Calculated properties

When LiAlSn2F12 in R-3 is calculated with r2SCAN, the EST(h⁺) is 1.58 eV, the position of the hole polaron level relative to the valence band edge is 3.69 eV and the hole hopping activation energy Ea is 0.02 eV.

We ran r2SCAN on antifluorite Li2O and found that its EST(h⁺) is 0.48 eV and its position of the hole polaron level relative to the valence band edge is 1.34 eV.

When Nb4O9(O2) in P1 is calculated with r2SCAN, the EST(h⁺) is 0.99 eV and the position of the hole polaron level relative to the valence band edge is 2.01 eV.

When LiAlSi2O3N2 in P63/mmc, #194 is calculated with r2SCAN, the EST(h⁺) is 0.70 eV and the position of the hole polaron level relative to the valence band edge is 1.75 eV.